[HSE06] BaCo(SeO₄)₂ (No. 148): clamped-ion dielectric permittivity ε(∞) = 3.09, optical index n = 1.76, double refraction = 0.050, normal-incidence reflectance below the band gap = 0.076, αel = 16.2 Å³ per formula unit
[r2SCAN] Li₂WO₃(TeO₃) (No. 14): clamped-ion dielectric permittivity ε(∞) = 3.82, ε0 − ε∞ = 10.4, optical index n = 1.96, double refraction = 0.195, normal-incidence reflectance below the band gap = 0.104, αel = 14.1 Å³ per formula unit